tetragonal ordered Zr₀.₅Ti₀.₅GeTe (P4mm), neutral germanium vacancy defect (v_Ge), 24-atom supercell; GGA-PBEsol; mean radial displacement of the defect's first coordination shell (positive outward) -0.021 Å; largest host-atom relaxation distance 0.079 Å
Na2NiVF7 (Imma), neutral Ni vacancy, 44-atom cell; r²SCAN (remark: not the ground state); mean radial displacement of the defect's first coordination shell (positive outward) 0.127 Å; largest host-atom relaxation distance 0.753 Å
rhombohedral Y₂Ir₃Ga (R3̄m), neutral antisite yttrium on the gallium sublattice (Y_Ga), 48-atom supercell; r²SCAN; mean radial displacement of the defect's first coordination shell (positive outward) 0.102 Å; largest host-atom relaxation distance 0.113 Å
rhombohedral Zr₂RuZn₃ (R3̄m), neutral zinc vacancy defect (v_Zn), 24-atom supercell; r²SCAN; mean radial displacement of the defect's first coordination shell (positive outward) -0.070 Å; largest host-atom relaxation distance 0.123 Å